With DFT-r2SCAN, we obtain for a neutral Cr-on-Ir antisite defect (Cr_Ir) in Al2IrCr (Fm-3m, No. 225) (32-atom supercell) a mean outward displacement of first-shell atoms from the defect site of -0.043 Å and a maximum displacement of a host atom from its unrelaxed position of 0.043 Å.
With DFT (LDA), we obtain for beryllium nitride(10-10) (P6_3/mmc, No. 194) (t_film = 7.4 Å) (remark: doubtful: it includes the strain energy of another functional's geometry) an E_surf of 2.32 J m-2.
With DFT-r2SCAN, we obtain for a neutral Sb-site vacancy (V_Sb) (site 1 of 2) in ordered InP0.5Sb0.5 (P-3m1, No. 164) (36-atom supercell) a mean outward displacement of first-shell atoms from the defect site of -0.008 Å and a maximum displacement of a host atom from its unrelaxed position of 0.136 Å.
Calculations on Sc6Te3S2 (C2, No. 5) with optB88-vdW yield a calculated energy gap of 0.00 eV.
With DFT-PBEsol, we obtain for HfCs2Cl5I (I4mm, No. 107) a ΔEf of -1.98 eV/atom.
With PET-MAD-S 1.6 (machine-learned potential), we obtain for Sc6Zn2CS (C2/m) a modulus of rigidity (Hill average) of 42.26 GPa, a Hill-averaged Young's modulus of 106.4 GPa, a highest zone-center phonon frequency of the computed cell of 501.7 cm⁻¹, an energy relative to the composition-weighted average of Sc3ZnC and Sc3ZnS in their Cmcm forms of 0.047 meV per atom, a ν_VRH of 0.259 and a longitudinal wave velocity of the polycrystalline aggregate of 5.809 km s⁻¹.
Calculations on GaZn2Ti3(110) (P4/mmm, No. 123) (t_film = 4.0 Å) with r2SCAN+D3(BJ)+SOC (remark: doubtful: it includes the strain energy of another functional's geometry) yield an E_surf of 2.07 J m-2.
Calculations on CuAgLi4 (Amm2, No. 38) with PET-MAD-S 1.6 (machine-learned potential) yield a Debye temperature derived from elastic moduli of 245.1 K.
With DFT-HSE06, we obtain for Ge substituting for Pb in pyrite-type PbO2 (Pa-3) (1 in 16) a calculated E_LUMO − E_HOMO of 0.000 eV.
With DFT-r2SCAN, we obtain for Al2GaCa2(010) (C2/m, No. 12) (t_film = 6.7 Å) an E_vac − EF of 3.43 eV.
With DFT (LDA), we obtain for neutral C at an interstitial site (C_i) in Al2Ti3 (R-3m, No. 166) (Ti-rich case, periodic cell with 35 atoms) (remark: doubtful: it includes the strain energy of another functional's geometry) a ΔEf of -0.62 eV.
Calculations on Mo2WV2 (R-3m, No. 166) with MACE-MPA-0 (machine-learned potential) yield a ΔEf of -0.11 eV/atom.